[r²SCAN on r²SCAN+rVV10 geometries] hydrogenated amorphous SiC with 42 atomic percent hydrogen (simulated as Si40C44H60), reaction Si-C + CH3OH → Si-OCH3 + H-C of one molecule with one Si-C bond, a single Si–C bond of 1.91 Å picked for a low-lying TS, where the attacked Si has 1 H and 3 C neighbours and the leaving C has 1 H and 3 Si, inclined at 101°, 103° and 131° to the bond (remark: barely checked against measurements; the glass is a bond-switching model; probably about 0.2 eV too low, to judge by coupled cluster on molecules): transition-state energy (relative to the free gas and the empty glass) = 1.75 eV, activation barrier (from the molecule's lowest state beside the bond) = 1.09 eV
[r²SCAN on r²SCAN+rVV10 geometries] amorphous phase of Si4O5N2, reaction Si-O + H2 → Si-H + H-O of one molecule with one Si-O bond, min. found across such bonds (remark: barely checked against measurements; a learned potential made the glass; probably about 0.2 eV too low, to judge by coupled cluster on molecules): transition-state energy (relative to the free gas and the empty glass) = 1.45 eV